Computed values

the gas-phase dissociative electron attachment e⁻ + i-C3F7CN → i-C3F7 + CN⁻, parent molecule: heptafluoroisobutyronitrile; B2GP-PLYP-D3(BJ)//ωB97X-D3(BJ) (remark: not checked against measurements); thermodynamic energy threshold E_thr at 0 K: 0.79 eV
dissociative electron attachment to gas-phase AuCl(N2) yielding Au(N2)⁻ + Cl; r²SCAN-D4//ωB97X-D3(BJ) (remark: not checked against measurements); thermodynamic energy threshold E_thr at 0 K: 2.21 eV
gas-phase dissociative ionization e⁻ + AlMe(OH)2 → AlMe(OH)⁺ + OH + 2 e⁻; CCSD(T)//ωB97X-D3(BJ) (remark: not checked against measurements); thermodynamic energy threshold E_thr at 0 K: 12.19 eV
dissociative electron attachment to gas-phase HNCO yielding NCO⁻ + H, parent molecule: isocyanic acid; PBE0-D3(BJ)//ωB97X-D3(BJ) (remark: not checked against measurements); thermodynamic energy threshold E_thr at 0 K: 1.24 eV